When orthorhombic KNa2BiF6 (Pmn2_1) is calculated with r²SCAN, the density ρ is 4.94 g/cm3, the energy relative to competing phases is 42 meV/atom and the E_coh per atom is 3.87 eV atom⁻¹.

When BaPbTi2O6 (P4mm) is calculated with r²SCAN, the density ρ is 6.99 g/cm3, the energy relative to competing phases is 14 meV/atom and the E_coh per atom is 6.09 eV atom⁻¹.

We ran r2SCAN+rVV10 on monoclinic CsSbP2S6 (P2_1) and found that its density ρ is 3.17 g/cm3, its energy relative to competing phases is -30 meV/atom and its E_coh per atom is 3.51 eV atom⁻¹.

We ran PBE on rhombohedral Na2Nb3B10 (R-3m) and found that its density ρ is 4.59 g/cm3, its energy relative to competing phases is 91 meV/atom, its E_coh per atom is 6.07 eV atom⁻¹ and its DOS(E_F) is 0.21 per eV per atom.

When BaLaTl2 (Fm-3m) is calculated with r2SCAN+rVV10, the density ρ is 8.36 g/cm3, the E_coh per atom is 3.26 eV atom⁻¹ and the DOS(E_F) is 0.88 per eV per atom.

We ran PBE on hexagonal CaCuP (P6_3/mmc) and found that its density ρ is 4.00 g/cm3, its energy relative to competing phases is -127 meV/atom, its E_coh per atom is 3.85 eV atom⁻¹ and its DOS(E_F) is 0.08 per eV per atom.

When triclinic Be6Nb2VN9 (P1) is calculated with r²SCAN, the density ρ is 4.06 g/cm3 and the E_coh per atom is 5.71 eV atom⁻¹.

We ran r²SCAN on Ca(O2)2 (I41/amd) and found that its density ρ is 2.45 g/cm3, its energy relative to competing phases is 125 meV/atom and its E_coh per atom is 3.87 eV atom⁻¹.

In experiments on Na2SO4 (Fddd), the density is 2680 kg/m³ (orthorhombic, 298 K) and the cohesive energy is 2877.2 kJ/mol (enthalpy of atomisation at 298.15 K). When thenardite (Na2SO4) (Fddd) is calculated with r²SCAN, the density ρ is 2.70 g/cm3, the energy relative to competing phases is -144 meV/atom and the E_coh per atom is 4.32 eV atom⁻¹.

We ran r²SCAN on MgTiIrGa (F-43m) and found that its density ρ is 9.30 g/cm3, its energy relative to competing phases is 15 meV/atom and its E_coh per atom is 4.72 eV atom⁻¹.

When double perovskite LiLa2TaO6 is calculated with r²SCAN, the density ρ is 7.21 g/cm3, the energy relative to competing phases is 3 meV/atom and the E_coh per atom is 6.84 eV atom⁻¹.

When orthorhombic Ba2Sr2Zr5O14 (Cmmm) is calculated with r²SCAN, the density ρ is 5.65 g/cm3 and the E_coh per atom is 6.86 eV atom⁻¹.

When hexagonal Ti2NiAl3 (P6_3/mmc) is calculated with PBE, the density ρ is 4.34 g/cm3, the energy relative to competing phases is 23 meV/atom, the E_coh per atom is 4.75 eV atom⁻¹ and the DOS(E_F) is 0.89 per eV per atom.

We ran r2SCAN+U on tetragonal Cs2FeAuF6 (I4/mmm) and found that its density ρ is 5.58 g/cm3 and its energy relative to competing phases is 92 meV/atom.

We ran r²SCAN on tetragonal Na5Fe4O8 (P-4) and found that its density ρ is 3.44 g/cm3, its energy relative to competing phases is 111 meV/atom, its E_coh per atom is 4.36 eV atom⁻¹ and its DOS(E_F) is 0.59 per eV per atom.

When tetragonal LiPd4Zn3 (P4/mmm) (spin polarization neglected) is calculated with r²SCAN, the density ρ is 9.55 g/cm3, the E_coh per atom is 3.37 eV atom⁻¹ and the DOS(E_F) is 0.288 per eV per atom.